Calculated properties

m-HfO2, nearest-neighbor Ta_Hf–N_i pair, q = 0, 3-coordinate O site, point group C1 by PBEsol at r²SCAN's lattice -> bond length N-O (at the defect) 1.472 Å